Calculated properties

## scandium at the Σ5 (001) twist grain boundary in body-centered cubic molybdenum, substituting for Mo 1.7 Å from the boundary plane, one solute atom per 0.99 nm²
r2SCAN meta-GGA results
remark: this method missed its lab check
ΔE_seg (bulk Mo substitutional reference, negative = exothermic segregation): -0.21 eV